Simulation summary

r2SCAN meta-GGA gives H trapped at a vacancy of Mo in MoN [Pnma] (H next to 1 N) a shortest H-N distance of 1.04 Å, a distance of H from the nearest ideal N site (an occupied one) of 1.06 Å and a distance of H from the nearest vacated Mo site of 1.1 Å.
r2SCAN meta-GGA gives a H interstitial in TiAlN2 [I4_1/amd, no. 141] (another low site, H next to 1 N, 1.00 Å from the nearest ideal N site) a shortest H-N distance of 1.05 Å.
r2SCAN meta-GGA gives H_i diffusion in TiN (titanium nitride) [Fm-3m, no. 225] (at the highest saddle for diffusion in three dimensions, H next to 1 N) a shortest H-N distance of 1.36 Å, a distance of H from the nearest ideal N site of 1.24 Å and a length of H's hop of 0.84 Å.